First-principles data

WNbS$_2$Se$_2$, nanosheet, in-plane ε$_{xx}$ = ε$_{yy}$ = +4.5% by DFT (PBE) (remark: doubtful) -> work function 5.85 eV
Cr$_3$S$_4$, nanosheet by DFT (PBEsol) -> work function 5.31 eV
Bi$_3$Se$_4$, nanosheet by DFT (PBE) -> work function 4.59 eV
HfTiSe4, sheet, +2% uniaxial strain along a shortest lattice vector by DFT-LDA -> work function 5.56 eV
FeCd$_2$O$_6$, nanosheet by vdW-DF-cx (remark: doubtful: the run may have ended in a false, metastable or unconverged electronic or spin state) -> work function 7.89 eV
Ge, nanosheet by DFT (PBE) (remark: doubtful) -> work function 4.74 eV
Re$_3$Se$_5$S, nanosheet by DFT (r2SCAN) (remark: doubtful) -> work function 4.77 eV
NiO, nanosheet by hybrid DFT (HSE06) (remark: doubtful: this k-mesh is coarse for a metal) -> work function 5.09 eV
SnTaS$_4$, nanosheet, ε$_{yy}$ = +1.5%, other strain components zero, y in-plane and ⊥ shortest lattice vector by DFT-LDA -> work function 5.77 eV
GaBiMnTe$_4$, nanosheet, same cell size and shape as MnBiInTe$_4$ by RPBE (remark: doubtful) -> work function 4.83 eV
MoTe$_2$, nanosheet by WC -> work function 4.47 eV
Si, sheet by PBE+D3(BJ) -> work function 4.59 eV